formula & space group & functional & result \\
\hline
rhombohedral Be$_{3}$CdZn$_{3}$Te$_{7}$ & R3m & PBEsol & bulk modulus 52 GPa \\
tetragonal ZrNi$_{2}$P$_{2}$ & I4/mmm & optB86b-vdW & cell volume per atom 13.0 Å³ per atom \\